La2Cu2O5 [Pnma] | r2SCAN+U | crystallographic density Dx 5.53 g/cc | decomposition energy (negative if stable) 47 meV atom⁻¹
Cu2(NH3)4SO4 [#122] | r2SCAN+U | elastic shear modulus 6 GPa | elastic modulus 18 GPa
NbV2O6 [#7] | r2SCAN+U with the gap of HSE06, with independent particles | optical constant k of the film at 193 nm 1.42 | index of refraction of the film at 193 nm 2.32
Nd2SbO [#129] | r2SCAN | V/N 24.3 Å³/atom